Computed values

According to r2SCAN+rVV10, RbAg2TaS4 (Ama2, no. 40) has a dNN(Ta–S) of 2.27 Å, a dNN(Ag–S) of 2.49 Å and a dNN(Rb–S) of 3.45 Å.